{"formula": "otherwise H-terminated Si(110)", "case": "reaction CH3* + H* → CH4(g) (recombinative desorption) at two bonded surface atoms (Si-CH3 and Si-H), 1.25 nm² cell", "xc": "transition-state theory on HSE06-D3(BJ)//r2SCAN+rVV10", "remark": "r2SCAN+rVV10 missed its lab check on barriers", "log10[k(400 °C)/s⁻¹], starting from the first state of the path": -8.6, "log10[k(600 °C)/s⁻¹], starting from the first state of the path": -3.6, "log10[k(800 °C)/s⁻¹], starting from the first state of the path": -0.4, "log10[k(1000 °C)/s⁻¹], starting from the first state of the path": 1.8}
{"formula": "a-SiO2 surface, F surface density 4.1 nm⁻²", "case": "ligand transfer F* + Si(CH3)4 → CH3* + SiF(CH3)3, which hands CH3 to a top Si atom (originally bonded to 3 O and 1 F), 1.45 nm² cell", "xc": "transition-state theory on ωB97M-V//r2SCAN+rVV10", "remark": "r2SCAN+rVV10 missed its lab check on barriers; one patch of a glass that a learned potential made", "log10 k (k in s⁻¹) at 150 °C, starting from the adsorbed state": -18.7, "log10 k (k in s⁻¹) at 250 °C, starting from the adsorbed state": -12.8, "log10 k (k in s⁻¹) at 350 °C, starting from the adsorbed state": -8.8}
{"formula": "Si0.5Ge0.5(100)-(2×1):H surface (one H per dimer atom)", "case": "reaction Si-H* + BCl3 → Si-BCl2* + HCl (ligand exchange on a hydrogen-ended surface), 1.22 nm² cell", "xc": "transition-state theory on HSE06-D3(BJ)//r2SCAN+rVV10", "remark": "not checked against measurements; one random arrangement of the alloy", "log10 k (s⁻¹) for barrier crossing from the adsorbed state, 300 °C": 0.2, "log10 k (s⁻¹) for barrier crossing from the adsorbed state, 400 °C": 2.0}